Calculated properties

NiSnOS (P-1) was studied in r2SCAN, where its ΔE_f equals -0.73 eV atom⁻¹. Within r2SCAN+U+rVV10, Na3MoBr7 (Cm) is found to have a ΔE_f of -1.20 eV atom⁻¹. YbMgF4 (C2/c) was studied in r2SCAN, where its ΔE_f equals -3.89 eV atom⁻¹. Within r2SCAN, Ba3Pt2Sn3 (Cmcm) is found to have a ΔE_f of -0.84 eV atom⁻¹. Within r2SCAN, YAu8In2 (C2/m) is found to have a ΔE_f of -0.35 eV atom⁻¹. Within r2SCAN, Ir2CuB2 (I4/mmm) is found to have a ΔE_f of -0.20 eV atom⁻¹. Na3V5Se10 (P1) was studied in r2SCAN, where its ΔE_f equals -1.06 eV atom⁻¹. MnPdSi (Pnma) was studied in r2SCAN, where its ΔE_f equals -0.52 eV atom⁻¹. Ta4V9 (R-3m) was studied in r2SCAN, where its ΔE_f equals -0.06 eV atom⁻¹. Gd3SiSe2 (Immm) was studied in r2SCAN+rVV10, where its ΔE_f equals -1.73 eV atom⁻¹. Within r2SCAN, Sc2AuZn3 (Pmm2) is found to have a ΔE_f of -0.53 eV atom⁻¹. Cs3Yb(SO4)3 (Cc) was studied in r2SCAN, where its ΔE_f equals -2.12 eV atom⁻¹. Within r2SCAN+rVV10, C10H6Cl4GaNSe2 (P-1) is found to have a ΔE_f of -0.23 eV atom⁻¹. Within r2SCAN, Rb2GeO2S (P-1) is found to have a ΔE_f of -1.64 eV atom⁻¹. Within r2SCAN+U, Ra2CeNbO6 (C2/m) is found to have a ΔE_f of -3.35 eV atom⁻¹. Within r2SCAN, NiCu2Ga8 (C2/m) is found to have a ΔE_f of -0.04 eV atom⁻¹. Within r2SCAN+U, Cs2Cr(NO3)5 (P3221) is found to have a ΔE_f of -0.94 eV atom⁻¹. Within r2SCAN+U, KFeCl2F (P4/mmm) is found to have a ΔE_f of -2.04 eV atom⁻¹. Co4Ge5 (P-4c2) was studied in r2SCAN, where its ΔE_f equals -0.02 eV atom⁻¹. SrNiIrAs2 (I-4m2) was studied in r2SCAN, where its ΔE_f equals -0.66 eV atom⁻¹. Within r2SCAN, La3Ag3In8 (Immm) is found to have a ΔE_f of -0.49 eV atom⁻¹. KCu2TcBr8 (P-1) was studied in r2SCAN+rVV10, where its ΔE_f equals -0.72 eV atom⁻¹. Within r2SCAN, Ac3Al4Si6 (P-3m1) is found to have a ΔE_f of -0.46 eV atom⁻¹. VI2·2H2O (P-1) was studied in r2SCAN+U+rVV10, where its ΔE_f equals -1.00 eV atom⁻¹. Fr2OsBrClF4 (Fmm2) was studied in r2SCAN, where its ΔE_f equals -2.09 eV atom⁻¹. Within r2SCAN+rVV10, CsRbSe2 (P-62m) is found to have a ΔE_f of -1.12 eV atom⁻¹. YSc4 (I4/mmm) was studied in r2SCAN, where its ΔE_f equals 0.08 eV atom⁻¹. Within r2SCAN+rVV10, Y8Sb3Te4 (C2/m) is found to have a ΔE_f of -1.37 eV atom⁻¹. AgCrTe4 (P2/m) was studied in r2SCAN+rVV10, where its ΔE_f equals -0.19 eV atom⁻¹. Sc6CuSe2 (P-62m) was studied in r2SCAN, where its ΔE_f equals -0.80 eV atom⁻¹. Within r2SCAN, La4GeSb (P21/m) is found to have a ΔE_f of -0.86 eV atom⁻¹. Within r2SCAN+rVV10, Pu3I7Br (P3m1) is found to have a ΔE_f of -1.47 eV atom⁻¹.